compound  case  functional  remark  ordinary weak-field Hall coefficient at 295 K (negative if electron-like) (field along a) [×10⁻¹⁰ m³/C]  ordinary weak-field Hall coefficient at 295 K (negative if electron-like) (field along c) [×10⁻¹⁰ m³/C]  ordinary weak-field Hall coefficient at 295 K (negative if electron-like) (averaged over directions) [×10⁻¹⁰ m³/C]
ilmenite AgBiO3  crystal structure from r2SCAN  LAK + Boltzmann transport with a constant relaxation time  the same calculation in r2SCAN missed its lab check on Hall coefficients for a constant mean free path; its Fermi surface is small, so slight doping could change this greatly  -288  -329  -302